Calculated properties

a-InGaZnO4, O atom (bonded to 2 In, 1 Ga and 1 Zn; 3.08 Å from the defect) at an O vacancy (charge 0; the missing O was bonded to 1 In, 1 Ga and 2 Zn; nearest metals In at 1.7 Å, Zn at 1.9 Å, Zn at 2.1 Å, Ga at 2.6 Å and In at 3.3 Å) | r²SCAN (remark: not checked against measurements; a learned potential made the glass; with the core hole its sign may differ) | O 1s binding energy shift in the initial-state approximation, relative to the O mean in the pristine film: -0.26 eV | initial-state O 1s core-level binding energy shift relative to the same atom in the defect-free structure: 0.06 eV